Computed values

## PtSc$_3$Si$_2$Zn$_3$ [P31m], neutral xenon in an interstitial position, 27-atom host supercell, chemical potentials taken from the elemental phases
r²SCAN results
formation energy: 10.47 eV

## Mg5La4Y [P4/mmm]
HSE06 results
computed band gap: 0.00 eV

## Ag$_2$GaSiSr(1 0 0) surface [I4mm], 4.4 Å slab
HSE06 results
computed band gap: 0.00 eV

## S$_6$Sn$_3$Te$_2$Zr [Cm], chlorine replacing sulfur (site 2 of 4), substitution level 1/12
r2SCAN+SOC results
remark: doubtful: it includes the strain energy of another functional's geometry
substitution energy: -0.64 eV

## Sr4MgZnSb3As [Cm]
HSE06 results
mean distance from Sb to its 2 nearest neighbours: 2.878 Å
mean distance from As to its 2 nearest neighbours: 2.681 Å

## Cr$_2$GaN(11$\bar{2}$0) surface [R3m], 4.2 Å slab
GAM results
remark: doubtful: differences from other cells or methods may come from unequal k-meshes, smearings or other settings
largest spin moment on one atom: 2.689 μB

## InGa2P3 [C2], (100) surface, 17.7 Å film
r²SCAN results
computed smallest direct gap: 1.476 eV

## ZnTe [P6422], (11-20) surface, 5.0 Å film
PET-OMat-S (machine-learned potential) results
surface energy: 0.29 J/m2
measured: ZnTe (F-43m): surface energy 0.56 J/m² ((110) face, fracture energy, fracture experiments)

## C$_5$Nb$_4$V(1 1 0) surface [C2/m], 8.8 Å slab
r2SCAN+SOC results
density of states within about 0.2 eV of the Fermi level: 0.407 states/eV per atom

## Rb2Pd3S4 [Fddd], (010) surface, 8.0 Å film
HSE03 results
computed band gap: 0.00 eV

## silver metaborate (AgBO$_2$) [I$\bar{4}$2d]
LDA results
computed band gap: 1.16 eV

## Ge$_2$Pd$_2$Pt(0 1 0) surface [Cmc2$_1$], 20.4 Å slab
r²SCAN results
mean distance to the nearest neighbour: 2.485 Å
distance between the film's outermost nuclei: 19.61 Å
shortest distance between two atoms: 2.410 Å

## AgCaLaMg(1 1 0) surface [P4mm], 10.6 Å slab
r²SCAN results
surface energy: 0.76 J/m2

## Br$_6$MnRbV [P312]
PBEsol results
volume: 32.8 Å³/atom

## La$_2$NiY [Pnma], neutral lanthanum self-interstitial, 32-atom host supercell, chemical potentials taken from the elemental phases
PET-OMat-S (machine-learned potential) results
formation energy: 1.90 eV

## Ga$_2$HfO$_2$Zr$_5$ [Amm2]
r²SCAN results
density: 7.950 g/cm³
mean distance to the nearest neighbour: 2.377 Å
lattice constant a: 8.678 Å
lattice constant b: 3.454 Å
lattice constant c: 11.23 Å
mean distance from Zr to its 2 nearest neighbours: 2.317 Å